Calculated properties

We ran DFT-r2SCAN on a Pd₅InAl₂(110) slab (Cmmm) and found that its work function is 4.54 eV. When Sr₈AuBi₅ (I4̄) is calculated with r²SCAN+rVV10, the volume per atom is 36.3 A^3/atom. When In₈Tc(PF₆)₇F₆ (P1̄) is calculated with HSEsol (remark: the magnetic order is undecided), the maximum atomic magnetic moment μ_max is 1.12 μ_B and the net magnetization is 0.02 T. When the (301) surface of Ru2TaGe (I4/mmm) is calculated with r²SCAN+rVV10, the work function is 4.63 eV.